Calculated properties

| formula | space group | theory | DOS within ~0.4 eV of E_F [states/eV per atom] |
|---|---|---|---|
| ruthenium molybdenum silicide RuMo3Si8 | No. 65 | PBEsol | 0.334 |